DFT results

When monoclinic Zn$_4$Ge$_4$SiAs$_7$ (space group #5) (long dopant–dopant distance) is calculated with rVV10, the calculated gap between filled and empty levels is 0.000 eV.

When Y2Ru3Ge5 (space group C2/c) is calculated with r²SCAN+D3(BJ)-ATM, the calculated gap between filled and empty levels is 0.000 eV.

We ran vdW-DF3-opt1 on bismuth on the antimony site (Bi$_\text{Sb}$) in InSb (on 1 of 16 sublattice sites) and found that its calculated gap between filled and empty levels is 0.000 eV.

When cadmium on the zinc site (Cd$_\text{Zn}$) in hexagonal BaZnPb (space group #194) (on 1 of 8 sublattice sites) is calculated with vdW-DF3-opt1, the calculated gap between filled and empty levels is 0.000 eV.